{"compound": "monoclinic Cu₂Al₂GeO₆", "space_group": "C2/m", "method": "PBEsol", "ρ_calc [g cm⁻³]": 4.808, "mean NN distance [Å]": 1.854, "a [Å]": 4.946, "b-axis length [Å]": 8.614, "length of lattice vector c [Å]": 5.875, "conventional unit-cell parameter β [°]": 105.2}
{"compound": "triclinic Mg₃Y₂CuAu", "space_group": "P1", "method": "PBEsol", "ρ_calc [g cm⁻³]": 5.360, "mean NN distance [Å]": 2.832, "a [Å]": 5.647, "b-axis length [Å]": 8.269, "length of lattice vector c [Å]": 10.98}